LDA (VWN) run on hexagonal YSH (P-6m2, hexagonal) finished: calculated band gap = 1.40 eV
DFT-PBEsol run on triclinic AgCu3In (P-1, triclinic) finished: calculated band gap = 0.00 eV
HISS run on triclinic C6H6N4O2 (P-1, triclinic), (100) plane strained biaxially by +2% finished: calculated band gap = 4.55 eV
DFT-PBEsol run on tetragonal MnRu5Si4 (P4/mmm, tetragonal) (remark: not the ground state) finished: calculated band gap = 0.00 eV
r2SCANh run on monoclinic Al7P6Sb (Cm, monoclinic) finished: calculated band gap = 1.32 eV
DFT-r2SCAN run on orthorhombic Ti2W2CoAl7 (Imm2, orthorhombic) finished: calculated band gap = 0.00 eV
DFT-PBEsol run on rhombohedral Te (tellurium) (R-3, rhombohedral), under 1 GPa finished: calculated band gap = 0.00 eV [experimental value: Te (P3121) at ambient pressure: band gap 0.34 eV (bulk)]
DFT-r2SCAN run on orthorhombic HfRuNiSi2 (Cccm, orthorhombic) finished: calculated band gap = 0.00 eV
DFT-HSE06 run on tetragonal PtNi2CuTi4 (P4mm, tetragonal), constrained to the PtNi2CuAl4 lattice finished: calculated band gap = 0.00 eV
DFT-HSE06 run on tetragonal Cs2MnBr4 (cesium tetrabromomanganate(II)) (I4/mmm, tetragonal), constrained to the Cs2MnCl4 lattice finished: calculated band gap = 3.21 eV
AM05 run on MnCu4Hg5 (P4/mmm), +2.4% biaxial strain in the (001) plane finished: calculated band gap = 0.00 eV
B1WC run on trigonal Hg3Cd5S7Se (P3m1, trigonal), constrained to the Hg3Zn5S7Se lattice finished: calculated band gap = 1.36 eV
MVS run on tetragonal Al2S2Se (I41md, tetragonal) finished: calculated band gap = 3.68 eV
N12 run on monoclinic CaMgSc8Cd2Zn4 (P2/m, monoclinic) finished: calculated band gap = 0.00 eV
DFT-HSE06 run on Y2Li2In (P4/mbm) finished: calculated band gap = 0.00 eV
DFT-r2SCAN run on monoclinic MgAgCl3 (P21/m, monoclinic) finished: calculated band gap = 3.42 eV